DFT results

| crystal | space group | system | method | remark | result |
|---|---|---|---|---|---|
| cadmium manganese zinc sulfide CdMn2ZnS4 | No. 6 | - | hybrid DFT (HSE06) | not the ground state | computed bandgap energy 2.0 eV |
| MnVAsP | No. 156 | pressurized to 1.5 GPa | optB86b-vdW | - | density of states within about 0.2 eV of the Fermi energy 0.721 states/eV per atom; average electron speed at the Fermi level 2.246 10⁵ m/s; DOS spin polarization near EF 0.49 %; maximum spin magnetic moment on a single atom 1.763 μ_B |